We ran PBE+U on CaFe2F8 (I422) and found that its highest spin moment of any atom is 4.410 Bohr magnetons. We ran r2SCAN on SrCrOF4 (Fdd2) and found that its highest spin moment of any atom is 2.140 Bohr magnetons. When CdMnS2 (R3m) is calculated with PBE (remark: not the ground state), the highest spin moment of any atom is 4.327 Bohr magnetons. When a sheet of MnFeCl4 is calculated with PBEsol+U, the highest spin moment of any atom is 4.599 Bohr magnetons.